Computed values

olivine Mn2GeS4; r²SCAN+SOC; magnetic anisotropy constant 0.0019 MJ/m³; magnetic anisotropy energy 0.0009 meV per magnetic atom
a-Ge30In19S15Te36; r²SCAN with HSE06's shift (remark: a learned potential made the glass; this method failed a lab check: Tauc gap, between like materials); computed Tauc gap 0.437 eV
Na2Pt3Ga (#166); r²SCAN; field gradient Vzz (Pt) -26.3 ×10²¹ V/m²; field gradient's asymmetry (Pt) 0.28
CuPd(110) on LiGaO2(100) (β-NaFeO2 structure); r²SCAN+rVV10 with HSE06 band edges; electron barrier 2.19 eV
Aurivillius-phase Bi2W2O9 (#60), conduction electrons; r²SCAN+SOC; Seebeck coefficient at 300 K (doping 1e+18 per cm³) -576 μV/K; Seebeck coefficient at 300 K (doping 1e+19 per cm³) -378 μV/K; Seebeck coefficient at 300 K (doping 1e+20 per cm³) -180 μV/K; Seebeck coefficient at 300 K (doping 1e+21 per cm³) -45 μV/K
Na4Bi3VSe8 (R-3m); r²SCAN+SOC; orbital moments (spins along [0.12 0.23 1], V) -0.013 μB; orbital moments (spins along a, V) -0.048 μB
BaAu2GeSeS3 (#1); r²SCAN+rVV10; field gradient Vzz (Ge) 0.73 ×10²¹ V/m²
Pm-3m PbTiO3(110) on R-3m Bi2Te3(0001); r²SCAN+rVV10 with HSE06 band edges; valence offset (film less substrate) -0.59 eV; conduction offset (film less substrate) 2.02 eV
aluminium tantalate (#109), W-on-Ta substitution (W_Ta); r²SCAN with HSE06 band edges; unpaired electrons (charge -1) 2
cubic C(100)/cubic ZrOS(100) interface; r²SCAN+rVV10 with HSE06 band edges; valence offset (film less substrate) 1.04 eV; conduction offset (film less substrate) 2.87 eV
Mn5Ru (#65); r²SCAN+SOC; orbital moments (spins along b, Ru) 0.005 μB; orbital moments (spins along a, Ru) -0.002 μB
gadolinium aluminate (#74); r²SCAN+SOC; magnetic anisotropy constant 0.0075 MJ/m³; magnetic anisotropy energy 0.0024 meV per magnetic atom
Ta2Mn3Ge (P63/mmc); r²SCAN+SOC; orbital moments (spins along c, Ta) -0.015 μB; orbital moments (spins along c, Mn) 0.005 μB; orbital moments (spins along a, Mn) 0.014 μB
RbPtOsO6 (#74), Os-189 Mossbauer data; r²SCAN; quadrupole coupling (Os) -11.82 mm/s; field gradient Vzz (Os) -16.6 ×10²¹ V/m²; field gradient's asymmetry (Os) 0.65
Ca2NbVO6 (#2); r²SCAN+SOC; orbital moments (spins along [−0.73 1 0.05], V) -0.042 μB; orbital moments (spins along [1 0.77 −0.05], V) -0.041 μB
Cd2TeSe (#160); r²SCAN+rVV10; rms displacement along one axis at 0 K (Cd) 0.049 Å; rms displacement along one axis at 0 K (Te) 0.044 Å; rms displacement along one axis at 0 K (Se) 0.047 Å
Ba(SCN)Cl (#11), conduction electrons; r²SCAN+SOC; highest power factor over relaxation time (600 K) 22 ×10¹⁰ W/(m K² s); highest power factor over relaxation time (900 K) 28 ×10¹⁰ W/(m K² s)
PaPuBr6 (#12); r²SCAN+rVV10; mean Bader charge (Pa) 2.23 e; mean Bader charge (Pu) 1.72 e; mean Bader charge (Br) -0.66 e
BaMg4Ag2Au (#166); r²SCAN; field gradient Vzz (Ag) -1.64 ×10²¹ V/m²
La6IrSe5 (#12); r²SCAN+rVV10; field gradient Vzz (Ir) -6.16 ×10²¹ V/m²; field gradient's asymmetry (Ir) 0.45; quadrupole coupling size (Ir) 122 MHz; highest NQR line (Ir) 62.8 MHz
V3Mn2Ru (#123); r²SCAN+SOC; magnetic anisotropy constant 0.27 MJ/m³; magnetic anisotropy energy 0.027 meV per magnetic atom
Ca2ScRuO6 (#14); r²SCAN+SOC; orbital moments (spins along [1 0 0.48], Ru) -0.015 μB; orbital moments (spins along [−0.88 0 1], Ru) -0.015 μB
amorphous Sr0.9Mg0.1O1 on GaN; r²SCAN with hybrid band edges (remark: a learned potential made the glass; this method failed a lab check: barrier for electrons); electron barrier 1.152 eV
Zr3O3N2 (#8), Nb-on-Zr substitution (Nb_Zr), Wyckoff position 2a (0.67, 0, 0.19); r²SCAN with HSE06 band edges; zero phonon line (hole capture at charge 0) 3.09 eV; relaxation energy (hole capture at charge 0) 0.67 eV; mean phonon energy (hole capture at charge 0) 80 meV; lower bound on the Huang Rhys factor (hole capture at charge 0) 8.3; classical barrier to nonradiative capture (hole capture at charge 0) 2.20 eV; emission peak if radiative (hole capture at charge 0) 2.42 eV
FeScO3 (#62); r²SCAN+SOC; magnetic anisotropy constant 0.032 MJ/m³; magnetic anisotropy energy 0.010 meV per magnetic atom
orthorhombic Gd3NbO7(100)/orthorhombic Sc2S3(001) interface; r²SCAN+rVV10 with HSE06 band edges (remark: 4f levels left out); valence offset (film less substrate) -1.71 eV; conduction offset (film less substrate) 0.61 eV
LaTiPt2Zn (#119); r²SCAN; field gradient Vzz (Pt) -30.7 ×10²¹ V/m²; field gradient's asymmetry (Pt) 0.98
Sm3Co2Ge3 (Cmcm); r²SCAN; energy above hull 45 meV/atom
Fe2Ni9Au (#123), Au-197 Mossbauer data; r²SCAN; quadrupole splitting (Au) 0.02 mm/s
Sr6CaHf(BO3)6 (#148), Nb-on-Hf substitution (Nb_Hf), growth conditions giving the lowest defect formation energy; r²SCAN with HSE06 band edges (remark: further charges may be stable); formation energy with Fermi level at valence band top (charge +1) -3.18 eV; formation energy with Fermi level at valence band top (charge 0) 0.46 eV; formation energy with Fermi level at valence band top (charge -1) 4.94 eV; formation energy with Fermi level at valence band top (charge -2) 10.18 eV
Bi2Sn5S8 (P-3m1); r²SCAN+SOC (remark: The undoped crystal's own electrons and holes change the coefficient by 10 μV/K or more up to 10²⁰ per cm³ at 300 K, up to 10²⁰ at 600 K and up to 10²⁰ at 900 K, and the second set's often at heavier doping and lower temperature too. Those values hang on the overlap, and on giving electrons and holes the same relaxation time. r2SCAN can close a real gap. HSE06 gives these bands no gap); undoped conductivity over relaxation time (c, 300 K) 5.1 ×10¹⁸ per Ω m s; undoped conductivity over relaxation time (c, 600 K) 4.0 ×10¹⁸ per Ω m s; undoped conductivity over relaxation time (c, 900 K) 3.4 ×10¹⁸ per Ω m s
Na2MgPaSe4 (#10); r²SCAN+rVV10; field gradient Vzz (Mg) 0.35 ×10²¹ V/m²; field gradient's asymmetry (Mg) 0.73; quadrupole coupling size (Mg) 1.69 MHz; highest NQR line (Mg) 0.466 MHz